Computed values

[PET-OMAD-S (machine-learned potential)] NaLiBa5CaN2 (space group #38): max. Γ phonon freq. (computed cell) = 421.7 1/cm, energy relative to the composition-weighted average of NaLiBa6N2 and NaLiCa6N2 in their P-6m2 forms = 8.465 meV/atom
[DFT-PBE] InGaAl2N4 (100) (space group #82), t_film = 6.9 Å: surface energy = 2.44 J/m2
[PET-OMat-S (machine-learned potential)] ScInN2 (space group #166): elastic stiffness constant C44 = 74.32 GPa
[r2SCAN+D3(BJ)] Ta3NbS7Se (space group #156), I incorporated on the Se sublattice, 1 out of 4 (remark: doubtful: the cells may differ in a second way, such as a distortion that only some of them made, so their differences needn't come from the stated change): energy of substitution = -0.09 eV
[DFT-HSE06] NaH6TeO6F (space group #146): calculated widest gap in the density of states around EF = 5.523 eV, calculated gap between the highest occupied and lowest unoccupied levels = 5.523 eV
[PET-OMat-S+D3(BJ) (machine-learned potential)] Ga5P3AsSb (space group #8), neutral vacancy on the Ga sublattice (site 5 of 5), 30-atom supercell, referenced to the pure elements: energy of formation = 1.34 eV
[DFT-PBE] WMoN2 (100) (space group #58), t_film = 4.9 Å: work function Φ = 4.60 eV
[BLYP] RuIr (11-20) (space group #187), t_film = 6.8 Å: work function Φ = 4.35 eV
[PBE+D3(BJ)] chalcopyrite CuTlSe2 (110), t_film = 8.3 Å (remark: doubtful: it includes the strain energy of another functional's geometry): surface energy = 0.50 J/m2
[DFT-r2SCAN] KMo3S3 (space group P63/m): calculated energy gap = 0.00 eV
[DFT (LDA)] Al3P2As (100) (space group #44), t_film = 5.8 Å: ionization energy = 5.67 eV
[PET-OMat-S (machine-learned potential)] Sc3InAlN5 (110) (space group #107), t_film = 6.7 Å: surface energy = 0.91 J/m2
[PBE+D3(BJ)] CdZn3O4 (space group #160), Al incorporated on the Zn sublattice (site 2 of 3), 1 out of 12: energy of substitution = -2.90 eV
[HSE06@PBE] CdI2-type HfSe2, two-dimensional crystal, 2-layer: electron affinity (EA) = 4.69 eV
[DFT-r2SCAN] Sn4Te3S (space group #221) (remark: doubtful: the cell and its end members may not have kept one structure): energy relative to the composition-weighted average of SnTe and SnS in their Fm-3m forms = 59.77 meV/atom
[DFT-PBE] LiMg2Sn (010) (space group #8), t_film = 10.0 Å (remark: doubtful: it includes the strain energy of another functional's geometry): surface energy = 0.55 J/m2
[vdW-DF-cx] γ-In2S3 (space group #164), two-dimensional crystal, 1L: electron affinity (EA) = 5.91 eV
[DFT (LDA)] TiFe, (110) surface slab, thickness ≈ 12 Å, Ru substituted for the outermost Fe: density of states within about 0.2 eV of the Fermi energy = 0.649 states/eV per atom
[vdW-DF] WMo2S4Se2 (space group #156), neutral Mo-on-Se antisite (next to 3 Mo), periodic cell with 36 atoms: net μ_spin per cell = 1.988 μB, largest local magnetic moment (spin contribution) = 1.874 μB
[rev-vdW-DF2] SnGeSe4 (space group #164): lattice parameter a = 3.761 angstrom, unit-cell parameter c = 11.93 angstrom
[DFT-PBE] LiAg2 (space group P-3m1), (0001) surface, 6.8 Å film: surface energy = 0.57 J/m2
[DFT-PBE] Ti4CN (100) (space group #65), t_film = 14.1 Å: surface energy = 2.57 J/m2
[DFT-PBE] MoGeSi (space group #107): mean atomic volume = 14.5 A^3/atom
[r2SCAN+rVV10] YN (space group #194), Si incorporated on the N sublattice, 1 out of 24 (remark: doubtful: it includes the strain energy of another functional's geometry): energy of substitution = 6.09 eV